Calculations on Pt3S4Se4Sn (Cm) with PET-OMat-S+D3(BJ) (machine-learned potential) (remark: without LO-TO splitting) yield a top zone-centre optical mode of 330 cm-1. Calculations on Bi2CsF7 (Cmmm) with PBEsol (remark: without LO-TO splitting) yield a top zone-centre optical mode of 443 cm-1.